Pca2_1 HfO2 (100) slab in vacuum (6 cation layers), bulk P along [001], 2 surface oxygen per face per 25 Å² cell replaced, each by 2 fluorine atoms | r2SCAN+rVV10 (remark: not checked against measurements) | spacing between cation layers 1 and 2 (counted from the surface, mean of both faces): 2.638 Å | spacing between cation layers 2 and 3 (counted from the surface, mean of both faces): 2.614 Å | spacing between cation layers 3 and 4 (counted from the surface, mean of both faces): 2.614 Å